First-principles data

Within DFT-PBEsol, interstitial H at the Σ9 (221)[1-10] STGB in RuAl (CsCl type) (0.80 nm² per solute atom) (remark: not checked against measurements) is found to have a change in Griffith work of interfacial separation per solute atom (Rice-Wang, negative if embrittling), solute kept at the site where cleavage finds it of -0.53 eV.
Within RPBE, niobium at the Σ5 (310)[001] symmetric tilt grain boundary in bcc molybdenum (0.78 nm² per solute atom) (remark: only its sign in r2SCAN was checked against measurements) is found to have a change in ideal work of separation per segregant atom, Rice-Wang thermodynamic model, segregant at its most favourable site on either fracture surface (negative if embrittling) of -0.10 eV.
NiAl (CsCl prototype), Σ5 (310)[001] symmetric tilt GB, Co on Al site (0.78 nm² per solute atom) was studied in DFT-PBEsol (remark: not checked against measurements), where its change in ideal work of separation per segregant atom, Rice-Wang thermodynamic model, segregant at its most favourable site on either fracture surface (negative if embrittling) equals 0.62 eV.
Zn impurity at the Sigma 11 (113) symmetric tilt boundary about [1-10] in fcc Ir (0.86 nm² per solute atom) was studied in RPBE (remark: only its sign in r2SCAN was checked against measurements), where its change in ideal work of separation per segregant atom, Rice-Wang thermodynamic model, segregant at its most favourable site on either fracture surface (negative if embrittling) equals -1.02 eV.
Within DFT (r2SCAN), P at the Σ5 symmetric tilt grain boundary on the (210) plane with [001] tilt axis in fcc Cu (0.86 nm² per solute atom) (remark: only its sign was checked against measurements) is found to have a change in ideal work of separation per segregant atom, Rice-Wang thermodynamic model, segregant at its most favourable site on either fracture surface (negative if embrittling) of -0.70 eV and a solute-induced change in work of separation, with the solute at its most stable site on either fracture surface of -0.13 J/m².
Within DFT (r2SCAN), interstitial N at the (211) twin boundary in C11b WSi2 (one solute atom per 0.85 nm²) (remark: not checked against measurements) is found to have a change in ideal work of separation per segregant atom, Rice-Wang thermodynamic model, segregant at its most favourable site on either fracture surface (negative if embrittling) of -1.78 eV, a solute-induced change in work of separation, with the solute at its most stable site on either fracture surface of -0.33 J/m² and a free surface segregation energy E_seg (bulk WSi2 interstitial reference, solute in its lowest-energy site on either fracture surface, exothermic negative) of -4.10 eV.
Cl at the Cu/α-Al2O3 coincidence phase boundary, (111) plane of Cu against the Al-terminated (0001) plane of α-Al2O3 (A = 0.72 nm² per solute, coincidence lattice of 13:4 surface meshes, azimuthal rotation 13.9°, Al2O3 strained by -4.2% and -4.2%) was studied in DFT (r2SCAN) (remark: this method missed its lab check; an idealized interface, with no sites tried inside the Al2O3; the cell's two interfaces act on each other across the thin layer; the fracture surfaces are metastable), where its free-surface minus interface segregation energy per solute atom (Rice-Wang, negative = embrittling), with the solute on the Cu fracture surface equals -3.48 eV and its change in ideal work of separation per area, solute remaining on the Cu surface equals -0.77 J/m².
Cu at the Σ13 (31-40)[0001] symmetric tilt grain boundary in hcp Ru (0.83 nm² per solute atom) was studied in DFT (r2SCAN) (remark: only its sign was checked against measurements; the host has moments that may be an artifact), where its change in Griffith work of interfacial separation per solute atom (Rice-Wang, negative if embrittling), solute kept at the site where cleavage finds it equals -0.62 eV and its change in the Griffith work of interfacial separation due to the solute (solute left at the site where cleavage finds it) equals -0.12 J/m².
Within DFT-PBEsol, C at the Σ5 (310)[001] symmetric tilt grain boundary in fcc Rh (one solute atom per 0.91 nm²) (remark: only its sign in r2SCAN was checked against measurements) is found to have a change in ideal work of separation per segregant atom, Rice-Wang thermodynamic model, segregant at its most favourable site on either fracture surface (negative if embrittling) of -0.59 eV.
Within RPBE, O at the coincidence interface of Ir(111) with Al-terminated α-Al2O3(0001) (one solute atom per 0.77 nm², matched at 3:1 surface cells, rotated by 30°, Al2O3 strained by -1.1% and -1.1%) (remark: the same calculation in r2SCAN missed its lab check; an idealized interface, with no sites tried inside the Al2O3; the cell's two interfaces act on each other across the thin layer) is found to have a free-surface minus interface segregation energy per solute atom (Rice-Wang, negative = embrittling), with the solute on the Ir fracture surface of -2.02 eV.
interstitial O at the coincidence interface of C54 TiSi2(001) with Si-terminated 3C-SiC(111) (area per solute 0.59 nm², commensurate at 3:7 surface cells, twist angle of 10.7°, in-plane strains of 1.6% and 1% in SiC, lattice axes labelled a < b < c) was studied in DFT-PBEsol (remark: the same calculation in r2SCAN missed its lab check; an idealized interface, with no sites tried inside the SiC), where its Rice-Wang ΔW_sep per solute, solute retained on the cleaved TiSi2 surface (< 0 embrittling) equals -1.21 eV.
Cl at the coincidence interface of Ru(0001) with Al-terminated α-Al2O3(0001) (A = 0.76 nm² per solute, coincidence lattice of 3:1 surface meshes, azimuthal rotation 30°, Al2O3 strained by -1.6% and -1.6%) was studied in DFT (r2SCAN) (remark: this method missed its lab check; an idealized interface, with no sites tried inside the Al2O3; the cell's two interfaces act on each other across the thin layer; a lower structure may exist), where its Rice-Wang ΔW_sep per solute, solute retained on the cleaved Al2O3 surface (< 0 embrittling) equals -2.62 eV and its shift in the work of separation per unit interface area due to segregation, for cleavage leaving the solute on Al2O3 equals -0.55 J/m².
Ni at the coincidence interface of Cu(111) with Ti-terminated TiN(111) (one solute atom per 0.66 nm², matched at 4:3 surface cells, rotated by 30°, TiN strained by -2.4% and -2.4%) was studied in RPBE (remark: the same calculation in r2SCAN missed its lab check; an idealized interface, with no sites tried inside the TiN; the conductor would break within itself first), where its Rice-Wang ΔW_sep per solute, solute retained on the cleaved TiN surface (< 0 embrittling) equals 0.18 eV.
Si at the Al/TiN coincidence phase boundary with (111) planes facing each other and Ti-terminated TiN (A = 0.90 nm² per solute, coincidence lattice of 13:12 surface meshes, azimuthal rotation 16.1°, TiN strained by -1.7% and -1.7%) was studied in RPBE (remark: the same calculation in r2SCAN missed its lab check; an idealized interface, with no sites tried inside the TiN; the fracture surfaces are metastable; the conductor would break within itself first), where its free-surface minus interface segregation energy per solute atom (Rice-Wang, negative = embrittling), with the solute on the Al fracture surface equals 0.31 eV.
Within DFT (r2SCAN), Al on the Si site at the (112)[1-10] symmetric tilt grain boundary in C11b MoSi2 (0.82 nm² per solute atom) (remark: not checked against measurements) is found to have a change in ideal work of separation per segregant atom, Rice-Wang thermodynamic model, segregant at its most favourable site on either fracture surface (negative if embrittling) of 0.28 eV, a solute-induced change in work of separation, with the solute at its most stable site on either fracture surface of 0.05 J/m² and a FS segregation energy of the solute from a substitutional site in bulk MoSi2, minimum-energy site on either fracture surface (negative = bound) of 0.17 eV.
O-doped Rh(111)/bcc Ta(110) coincidence interface (area per solute 0.75 nm², surface cell ratio 6:5, relative rotation 19.5°, residual Ta strain -0.4% / -2.4%) was studied in RPBE (remark: the same calculation in r2SCAN missed its lab check; an idealized interface, with no sites tried inside the Ta; the conductor would break within itself first), where its free-surface minus interface segregation energy per solute atom (Rice-Wang, negative = embrittling), with the solute on the Rh fracture surface equals 1.12 eV.
Within DFT-PBEsol, Cl at the coincidence interface of Mo(110) with Ru(0001) (one solute atom per 1.05 nm², matched at 15:16 surface cells, rotated by 24.7°, Ru strained by 3% and 0.9%) (remark: the same calculation in r2SCAN missed its lab check; an idealized interface, with no sites tried inside the Ru) is found to have a free-surface minus interface segregation energy per solute atom (Rice-Wang, negative = embrittling), with the solute on the Mo fracture surface of -4.55 eV.
Within DFT-PBEsol, P at the coincidence interface of Cu(111) with Si-terminated 3C-SiC(111) (one solute atom per 0.72 nm², matched at 13:9 surface cells, rotated by 13.9°, SiC strained by -1.4% and -1.4%) (remark: the same calculation in r2SCAN missed its lab check; an idealized interface, with no sites tried inside the SiC; the conductor would break within itself first; includes a transfer of charge that parted faces wouldn't have) is found to have a Rice-Wang ΔW_sep per solute, solute retained on the cleaved SiC surface (< 0 embrittling) of -1.69 eV.
Ti substituting for Co at the coincidence interface of Si-terminated CoSi2(111) with Ta-terminated WC-type TaN(0001) (A = 0.86 nm² per solute, coincidence lattice of 7:12 surface meshes, azimuthal rotation 10.9°, TaN strained by -2.2% and -2.2%) was studied in DFT (r2SCAN) (remark: this method missed its lab check; an idealized interface, with no sites tried inside the TaN; the conductor would break within itself first), where its Rice-Wang ΔW_sep per solute, solute retained on the cleaved CoSi2 surface (< 0 embrittling) equals 0.36 eV and its shift in the work of separation per unit interface area due to segregation, for cleavage leaving the solute on CoSi2 equals 0.07 J/m².
Within RPBE, interstitial H at the coincidence interface of B20 CoSi(001) with TiN(001) (A = 0.77 nm² per solute, coincidence lattice of 4:9 surface meshes, azimuthal rotation 0°, TiN strained by -2.4% and -2.4%) (remark: the same calculation in r2SCAN missed its lab check; an idealized interface, with no sites tried inside the TiN; the interface was relaxed in a higher electronic state; the host has moments that may be an artifact) is found to have a Rice-Wang ΔW_sep per solute, solute retained on the cleaved TiN surface (< 0 embrittling) of 0.09 eV.
S on the Si site at the (101) twin boundary in MnP-type NiSi (1.01 nm² per solute atom) was studied in DFT (r2SCAN) (remark: not checked against measurements; the fracture surfaces are metastable), where its change in Griffith work of interfacial separation per solute atom (Rice-Wang, negative if embrittling), solute kept at the site where cleavage finds it equals -1.63 eV, its change in the Griffith work of interfacial separation due to the solute (solute left at the site where cleavage finds it) equals -0.26 J/m² and its free surface segregation energy E_seg (bulk NiSi substitutional reference, solute not moved from its as-cleaved site, exothermic negative) equals -1.95 eV.
Within DFT (r2SCAN), Re at the coincidence interface of Mo(110) with N-terminated WC-type TaN(0001) (one solute atom per 1.05 nm², matched at 15:14 surface cells, rotated by 0.4°, TaN strained by 1.4% and -0.7%) (remark: this method missed its lab check; an idealized interface, with no sites tried inside the TaN; the fracture surfaces are metastable; may not be fully relaxed) is found to have a free-surface minus interface segregation energy per solute atom (Rice-Wang, negative = embrittling), with the solute on the Mo fracture surface of 0.17 eV and a change in ideal work of separation per area, solute remaining on the Mo surface of 0.03 J/m².
Within DFT (r2SCAN), S substituting for Si at the coincidence interface of tetragonal MoSi2(110) with Ru(0001) (area per solute 1.24 nm², surface cell ratio 7:19, relative rotation 4.2°, residual Ru strain 1.6% / 1.3%) (remark: this method missed its lab check; an idealized interface, with no sites tried inside the Ru; the conductor would break within itself first) is found to have a Rice-Wang ΔW_sep per solute, solute retained on the cleaved MoSi2 surface (< 0 embrittling) of -1.42 eV and a shift in the work of separation per unit interface area due to segregation, for cleavage leaving the solute on MoSi2 of -0.18 J/m².
Within DFT-PBEsol, O_i at the NiSi2(111)/3C-SiC(111) CSL interface (both surfaces Si-terminated) (A = 1.13 nm² per solute, coincidence lattice of 9:13 surface meshes, azimuthal rotation 13.9°, SiC strained by 2.9% and 2.9%) (remark: the same calculation in r2SCAN missed its lab check; an idealized interface, with no sites tried inside the SiC; the conductor would break within itself first; includes a transfer of charge that parted faces wouldn't have) is found to have a Rice-Wang ΔW_sep per solute, solute retained on the cleaved SiC surface (< 0 embrittling) of -0.88 eV.